compound, space group, system, lab value, functional, remark, net moment [μB/atom]
TiNiFe2Ir2Al2, P-4m2, -, -, mBEEF, not the ground state, 0.58
La2VNiO6, "R-3, #148", -0.5% biaxial strain in the (0001) plane, -, HSE06, not the ground state, 0.30
SrNiFeF7, "C2, #5", -, -, PBE+U, -, 0.00
ZrTaCr2C4, "R-3m, #166", -, -, PBEsol, -, 0.36
K2FeRuO6, "R3m, #160", -1% uniaxial strain along [0001], -, r²SCAN, -, 0.18
FeCo2Si, "P4/mmm, #123", -, "FeCo2Si (L2_1, Fm-3m): saturation moment per atom 1.5 μB (ordered bulk samples)", r²SCAN, -, 1.46
CsIrF6, "R-3m, #166", +1.5% uniaxial strain along [0001], -, PBEsol+SOC, -, 0.14
VPt2S6, R-3, spins alternating (10-10) planes, -, HISS, -, 0.00